DFT results

single F-for-O substitution in an amorphous InGaZnO4 model obtained by cooling at 270 K ps⁻¹, at an O site originally bonded to Ga at 1.89 Å, Zn at 2.04 Å, Zn at 2.04 Å, Zn at 2.10 Å, Fermi level at the conduction band minimum, against ½F2 and ½O2
functional: HSE06
remark: a learned potential made the glass; not checked against measurements; one site in one model; may include the glass's own relaxation; includes a lasting rearrangement of the glass
E_f (q = -1): 0.18 eV

self-trapped-hole peroxide state (q = +2) in a-In-Ga-Zn-O with In:Ga:Zn = 1:2:1, on atoms within a few Å of an O site at the top of the valence band, originally bonded to Ga at 1.78 Å, Zn at 1.96 Å, In at 2.02 Å, Fermi level at the conduction band minimum, against the perfect film
functional: HSE06
remark: a learned potential made the glass; not checked against measurements, and a related check on crystals missed; one site in one model; includes a lasting rearrangement of the glass
E_f (q = +2): 3.38 eV

TiHF3 adsorbed on Al-terminated γ-TiAl(110)
functional: r²SCAN+rVV10//rev-vdW-DF2
remark: the same calculation in rev-vdW-DF2 missed its lab check; the slab's lower magnetic state isn't used
E_form (ref. Ti(s), HF(g), H2(g)): -7.08 eV

adsorbed cyclo-CH2CHCHCHCHCH on the (10-11) surface of ruthenium
functional: r²SCAN+rVV10//rev-vdW-DF2
remark: the same calculation in rev-vdW-DF2 missed its lab check
ΔEf [CH4(g)/H2(g) reference]: 4.31 eV

CH2OH on Br-precovered Mo(110) (6.2 Br/nm²), 1.12 nm² cell
functional: optB88-vdW//rev-vdW-DF2
remark: the same calculation in rev-vdW-DF2 missed its lab check on clean surfaces
E_form (ref. CH4(g), H2O(g), H2(g)): 0.95 eV
ΔE_ads relative to the clean surface (positive = weaker adsorption): 0.47 eV

CH3C(N)NCCH2/Cu(111) adsorption system
functional: optB88-vdW//rev-vdW-DF2
remark: the same calculation in rev-vdW-DF2 missed its lab check
E_form (ref. CH4(g), NH3(g), H2(g)): 6.20 eV

oxygen vacancy in amorphous In–Zn–O (In:Zn = 5:1), mean over sites, Fermi level at the conduction band minimum, against ½O2
functional: DD-PBE0
remark: a learned potential made the glass; not checked against measurements
E_f (q = +2): 2.57 eV

SiF3(ads) on Mo3Si(110) with Si termination
functional: RPBE//rev-vdW-DF2
remark: the same calculation in rev-vdW-DF2 missed its lab check
E_form (ref. HF(g), SiH4(g), H2(g)): -3.78 eV